First-principles data

* a-Ga-Zn-O (cation ratio Ga:Zn = 5:1), Ga atom (bonded to 5 O; 2.41 Å from the defect) at interstitial H (charge -1; as a hydroxyl; nearest metals Ga at 2.4 Å, Ga at 2.4 Å, Zn at 2.9 Å, Ga at 2.9 Å and Ga at 3.3 Å): r²SCAN (remark: such values missed their lab check; a learned potential made the glass; metals trap two of the electrons, and in HSE06 such forms are almost never as stable as charge +1) quadrupole coupling C_Q of ⁷¹Ga 17.2 MHz, field-gradient asymmetry η 0.83
* InGaZnO4 (amorphous, quench rate = 270 K/ps), Ga atom (bonded to 4 O; 3.42 Å from the defect) at interstitial H (charge +1; as a hydroxyl; nearest metals In at 2.5 Å, Zn at 2.5 Å, Zn at 2.7 Å, Zn at 2.7 Å and In at 2.7 Å): LAK on r2SCAN geometries (remark: such values missed their lab check; a learned potential made the glass) quadrupole coupling C_Q of ⁷¹Ga 15.2 MHz
* amorphous In-Ga-Zn oxide (In:Ga:Zn = 1:3:6), Ga atom (bonded to 4 O; 2.78 Å from the defect) at an O vacancy (charge +2; the missing O was bonded to 1 Ga and 2 Zn; nearest metals Zn at 1.9 Å, Ga at 2.4 Å, Zn at 2.5 Å, Ga at 2.8 Å and Zn at 3.6 Å): r²SCAN (remark: such values missed their lab check; a learned potential made the glass) quadrupole coupling C_Q of ⁷¹Ga 10.7 MHz, field-gradient asymmetry η 0.23
* a-Ga2O3, Ga atom (bonded to 5 O; 2.65 Å from the defect) at interstitial H (charge +1; as a hydroxyl; nearest metals Ga at 2.4 Å, Ga at 2.5 Å, Ga at 2.6 Å, Ga at 2.6 Å and Ga at 2.7 Å): HSE06 on r2SCAN geometries (remark: such values missed their lab check; a learned potential made the glass) quadrupole coupling C_Q of ⁷¹Ga -16.2 MHz
* a-In-Ga-O (cation ratio In:Ga = 1:2), Ga atom (bonded to 5 O; to 6 O without the defect; 2.34 Å from the defect) at an O vacancy (charge 0; the missing O was bonded to 1 In and 3 Ga; nearest metals In at 1.8 Å, Ga at 1.9 Å, Ga at 2.3 Å, Ga at 2.3 Å and Ga at 3.2 Å): HSE06 on r2SCAN geometries (remark: such values missed their lab check; a learned potential made the glass) quadrupole coupling C_Q of ⁷¹Ga -22.9 MHz
* In-Ga-Zn oxide (amorphous, 1:1:4 metal atomic ratio), Ga atom (bonded to 4 O; 3.92 Å from the defect) at an O vacancy (charge 0; the missing O was bonded to 1 In, 1 Ga and 1 Zn; nearest metals Ga at 1.4 Å, In at 1.8 Å, Zn at 2.5 Å, In at 3.5 Å and In at 3.5 Å): LAK on r2SCAN geometries (remark: such values missed their lab check; a learned potential made the glass; the sign means little, as η is near 1) quadrupole coupling C_Q of ⁷¹Ga 12.0 MHz
* amorphous In-Ga-Zn oxide (In:Ga:Zn = 2:1:1), Ga atom (bonded to 4 O; 3.29 Å from the defect) at an O vacancy (charge +2; the missing O was bonded to 2 In and 2 Zn; nearest metals Zn at 1.8 Å, Zn at 2.1 Å, In at 2.3 Å, In at 2.7 Å and Ga at 3.3 Å): r²SCAN (remark: such values missed their lab check; a learned potential made the glass; includes a lasting rearrangement of the glass) quadrupole coupling C_Q of ⁷¹Ga -14.9 MHz, field-gradient asymmetry η 0.73
* a-Ga-Zn-O (cation ratio Ga:Zn = 2:1), Ga atom (neighbours O at 1.81, 1.84 and 1.92 Å; H at 1.57 Å; nearest metal Zn at 2.94 Å; 1.57 Å from the defect) at an O vacancy holding one H (charge -1; as H on metal; the missing O was bonded to 2 Ga and 1 Zn; nearest metals Ga at 1.4 Å, Zn at 1.5 Å, Ga at 2.1 Å, Zn at 3.1 Å and Ga at 3.3 Å): LAK on r2SCAN geometries (remark: such values missed their lab check; a learned potential made the glass; metals trap two of the electrons, and in HSE06 such forms are almost never as stable as charge +1) quadrupole coupling C_Q of ⁷¹Ga -22.7 MHz, field-gradient asymmetry η 0.69
* amorphous In-Ga-Zn oxide (In:Ga:Zn = 1:2:1), Ga atom (bonded to 5 O at 1.82 to 1.99 Å), defect-free, quenched sample 1: LAK on r2SCAN geometries (remark: such values missed their lab check; a learned potential made the glass) quadrupole coupling C_Q of ⁷¹Ga -15.5 MHz
* amorphous In-Ga-Zn oxide (In:Ga:Zn = 1:3:2), Ga atom (bonded to 4 O; 3.59 Å from the defect) at interstitial H (charge +1; as a hydroxyl; nearest metals Zn at 2.2 Å, Zn at 2.4 Å, Ga at 2.4 Å, Zn at 2.5 Å and Zn at 2.5 Å): HSE06 on r2SCAN geometries (remark: such values missed their lab check; a learned potential made the glass) quadrupole coupling C_Q of ⁷¹Ga -13.9 MHz
* In-Ga-Zn oxide (amorphous, 1:4:1 metal atomic ratio), Ga atom (bonded to 4 O at 1.82 to 1.88 Å), defect-free quenched configuration #2: HSE06 on r2SCAN geometries (remark: such values missed their lab check; a learned potential made the glass) quadrupole coupling C_Q of ⁷¹Ga 15.1 MHz
* a-In-Ga-O (cation ratio In:Ga = 1:5), Ga atom (bonded to 5 O; 3.62 Å from the defect) at interstitial H (charge -1; as H on metal; nearest metals Ga at 1.5 Å, Ga at 2.5 Å, In at 2.5 Å, Ga at 3.0 Å and Ga at 3.2 Å): LAK on r2SCAN geometries (remark: such values missed their lab check; a learned potential made the glass; usually not the lowest form at this charge; includes a lasting rearrangement of the glass) quadrupole coupling C_Q of ⁷¹Ga 22.4 MHz
* amorphous In-Ga oxide (In:Ga = 2:1), Ga atom (neighbours O at 1.81, 1.85, 1.85 and 1.99 Å; nearest metal In at 3.05 Å; 2.32 Å from the defect) at an O vacancy (charge +2; the missing O was bonded to 1 In and 2 Ga; nearest metals Ga at 2.3 Å, Ga at 2.4 Å, In at 2.4 Å, Ga at 3.1 Å and Ga at 3.1 Å): LAK on r2SCAN geometries (remark: such values missed their lab check; a learned potential made the glass; the structure isn't a minimum in HSE06; includes a lasting rearrangement of the glass) quadrupole coupling C_Q of ⁷¹Ga 30.7 MHz, field-gradient asymmetry η 0.18
* In-Ga-Zn oxide (amorphous, 1:1:2 metal atomic ratio), Ga atom (bonded to 4 O at 1.84 to 1.91 Å), defect-free quenched configuration #6: LAK on r2SCAN geometries (remark: such values missed their lab check; a learned potential made the glass) quadrupole coupling C_Q of ⁷¹Ga 6.2 MHz
* In-Ga-Zn oxide (amorphous, 2:2:1 metal atomic ratio), Ga atom (bonded to 4 O; 3.14 Å from the defect) at interstitial H (charge +1; as a hydroxyl; nearest metals Ga at 2.4 Å, Ga at 2.4 Å, In at 2.9 Å, In at 3.1 Å and Ga at 3.1 Å): LAK on r2SCAN geometries (remark: such values missed their lab check; a learned potential made the glass) quadrupole coupling C_Q of ⁷¹Ga 18.4 MHz